First-principles data

At the G0W0@ωB97X-D3(BJ)//ωB97X-D3(BJ) level, gaseous Co(SiCl3)(CO)4 (name: tetracarbonyl(trichlorosilyl)cobalt) (remark: not checked against measurements) shows an ionisation energy of occupied level 1, counted from the highest, degenerate levels grouped of 9.1 eV, an ionisation energy of occupied level 2, counted from the highest, degenerate levels grouped of 10.3 eV, an ionisation energy of occupied level 3, counted from the highest, degenerate levels grouped of 11.0 eV, an ionisation energy of occupied level 4, counted from the highest, degenerate levels grouped of 11.2 eV, an ionisation energy of occupied level 5, counted from the highest, degenerate levels grouped of 11.6 eV and an ionisation energy of occupied level 6, counted from the highest, degenerate levels grouped of 12.6 eV.
According to r²SCAN+rVV10, W on Te's site in free-standing monolayer 2H-MoTe2 has a stable charge state at midgap Fermi level of 0.00 e.
According to r²SCAN+rVV10, ZrCp(NMe2)3 adsorbed on hydroxylated rutile SnO2(110), with 4.7 terminal OH and 4.7 bridging OH per nm² (associative (non-dissociative) adsorption at 0.78 nm⁻²) (remark: the gap nearly closes, so it's sensitive to the cell and method; at best metastable, as a reacted form is lower in r2SCAN+rVV10) has a surface distortion energy of 0.13 eV, an adsorbate preparation energy of 0.09 eV, an interaction term of the adsorption energy, with adsorbate and surface in their deformed geometries of -1.17 eV and a nonlocal correlation contribution to the adsorption energy (dispersion) of -0.68 eV.
At the TASK level, a P vacancy near the interface of HfO2 on In-terminated InP(001) (2.0 Å into the InP from interface 2, the lower cation-terminated (001) face of InP against HfO2, at a site bonded to 4 In) (remark: one site in one model; a metastable level in HSE06; the defect moves or rebonds away from this site; not converged with the cell's size; the same calculation in HSE06 missed its lab check) shows a Fermi level position above the InP VBM where the stable charge state changes between -2 and -3 of 1.54 eV.
At the RPBE on rescaled r²SCAN geometries level, a substrate-free layer, 2.12 nm thick, parallel to the (001) plane of Os2Al3 (space group I4/mmm) (15-atomic-layer slab, Al-terminated on both sides, unrelaxed spacing of 1.26 Å to the subsurface Os layer) (remark: not checked against measurements) shows an energy per atom relative to the bulk crystal at 0 K of 0.113 eV atom⁻¹ and a (E − E_bulk)/A at 0 K (A the nominal surface area) of 1.37 J m-2.
At the DD-PBE0 on HSE06 geometries level, ruthenium incorporated on the indium sublattice in cubic indium sesquioxide (charge +1, spin 1, on the In site with 6 O at a mean 2.18 Å, about Ci symmetry, nucleus: Ru with 6 O at 1.97 to 2.05 Å, part of the defect and with the most spin) (remark: transition-metal guests' couplings missed their lab check; the orbital term is left out, and may be large) shows a ¹⁰¹Ru isotropic hyperfine constant of 76.6 MHz and a b(¹⁰¹Ru) [A∥ = a + 2b] of -18.2 MHz.
According to DFT-r2SCAN, an O atom (bonded to 1 In and 2 Zn; to 1 In and 3 Zn without the defect; 2.59 Å from the defect) at an O vacancy holding two H (charge 0; as one H on metal and a hydroxyl; the missing O was bonded to 2 In and 1 Ga; nearest metals Ga at 1.9 Å, In at 2.3 Å, In at 2.5 Å, Zn at 3.2 Å and Zn at 3.8 Å) in amorphous multicomponent oxide with In, Ga and Zn cations in a mole ratio of 5:1:6 (remark: not checked against measurements; a learned potential made the glass; it may ionize in a larger cell; with the core hole its sign may differ) has an initial-state contribution to the O 1s binding energy shift from the average over O atoms in the defect-free film of 0.15 eV and a change in the atom's initial-state O 1s binding energy on introducing the defect of 0.24 eV.
According to r²SCAN+rVV10, elemental phosphorus (space group Cmce) (A17 type, a < c < b, [001] tensile loading with all other stress components relaxed) has a [100] lateral strain at a longitudinal tensile strain of 15% of -1.7 %, a [100] lateral strain at a longitudinal tensile strain of 17.5% of -1.9 %, a [100] lateral strain at a longitudinal tensile strain of 20% of -2.0 %, a [100] lateral strain at a longitudinal tensile strain of 22.5% of -2.1 %, a [100] lateral strain at a longitudinal tensile strain of 25% of -2.2 % and a [100] lateral strain at a longitudinal tensile strain of 27.5% of -2.2 %.
At the r²SCAN+rVV10 level, the band of the wag of H bonded to B and Ru (the higher in wavenumber of 2 such; one mode per cell) at the reacting site after the step BH3 → BH2* + H* on clean Ru(0001) surface (simulation cell of 1.0 nm²) (remark: such values missed their lab check in r2SCAN+rVV10; the product may have lower forms) shows a harmonic wavenumber of 624 cm-1 and a harmonic frequency of the deuterated isotopologue (D replacing H) of 471 cm-1.
According to transition-state theory on r²SCAN+rVV10, the reaction Te-O + H2O → Te-OH + H-O of one molecule with one Te-O bond in amorphous TeO2 (at one 2.02 Å bond picked as typical, with the attacked Te bonded to 4 O, and the leaving O to 2 Te at an angle of 119° to the bond) (remark: not checked against measurements; a learned potential made the glass; may be several orders of magnitude too high; the attacked bond doesn't fully break; no tunnelling or back reaction) has a log10(k/s⁻¹) at 25 °C, with the molecule already next to the bond of 0.6 and a log10 of the rate in s⁻¹, normalized per bond, at the equilibrium gas loading for 1 bar and 25 °C of -9.2.
According to DFT-r2SCAN, an In atom (with a share of the trapped electrons; neighbours O at 2.10, 2.12 and 2.21 Å; nearest metal Ga at 2.85 Å; 1.4 Å from the defect) at an O vacancy (charge 0; the missing O was bonded to 1 In and 2 Ga; nearest metals In at 1.4 Å, Ga at 1.8 Å, Ga at 2.3 Å, In at 3.5 Å and In at 3.5 Å) in amorphous multicomponent oxide with In, Ga and Zn cations in a mole ratio of 3:1:1 (remark: a learned potential made the glass; it may ionize in a larger cell) has an additional s electron count in the atom's sphere compared with its defect-free value of 0.17.
At the r²SCAN+rVV10 level, a Cl atom (bonded to Al of the surface) of reacted SiHCl3 (split into Cl2HSi (on Al) and Cl (on Al)) on clean Al(111) surface (θ = 0.91 nm⁻²) (remark: other products may be lower) shows a Cl–Al(surf) bond length of 2.20 Å and a height along the surface normal, measured from the adsorbate-free slab's topmost heavy atom of 2.6 Å.
At the DFT-r2SCAN level, an In atom (bonded to 5 O; 3.93 Å from the defect) at an O vacancy with one H 4.2 Å away (charge -1; as H on metal; the missing O was bonded to 1 In and 3 Zn; the metals nearest to the vacant site are Ga at 1.5 Å, In at 1.8 Å, Zn at 2.5 Å, Zn at 2.6 Å and Zn at 3.3 Å) in amorphous multicomponent oxide with In, Ga and Zn cations in a mole ratio of 1:1:4 (remark: such values missed their lab check, which had only other elements; a learned potential made the glass; metals trap two of the electrons, and in HSE06 such forms are almost never as stable as charge +1) shows a ¹¹⁵In nuclear quadrupole coupling constant (C_Q) of -178 MHz and an asymmetry parameter η of the electric field gradient tensor of 0.04.
At the DFT-r2SCAN level, a vacancy of S next to interstitial H in 2H-MoS2 (space group P63/mmc) (2H polytype, at the measured lattice, charge +1, atom: Mo with 1 H at 2.05 Å and 5 S at 2.39 Å, 2.0 Å from the defect) shows a net Bader charge on Mo in the ground state of 1.21 e.
According to r²SCAN+rVV10 with HSE06 band edges, bismuth incorporated on the arsenic sublattice in arsenic(III) selenide (space group C2/m) (at the 4i position with 3 Se nearest neighbours, average bond length 2.47 Å, with elemental reservoirs) (remark: not checked against measurements) has a midgap formation energy of -0.67 eV and a most stable charge state with the Fermi level at midgap of 0.00 e.
According to DLPNO-CCSD(T)/CBS//B3LYP-D4 plus ωB97M-V/SMD solvation, the reaction of Sn(OH)3(OSnF2(OH)) with H2O2 in water to yield SnF2(OH)(OOH) and Sn(OH)4 (un-ionized molecules at 1 M in pure water, without explicit solvation) (remark: checked against only a few measurements) has a Gibbs free energy of reaction at 25 °C of 19.5 kJ mol⁻¹.